Simulation summary

Compound  System  Theory  Remark  Stable charge q between the valence and conduction band edges of a-In₂O₃ [e]
interstitial H atom in the vicinity of the a-HfO₂/a-In₂O₃ interface  6.8 Å inside a-In₂O₃ from interface 2, coordinated by 1 O (q = +1) or 2 In (q = -1)  TASK  one site in one model; shallow levels aren't counted  1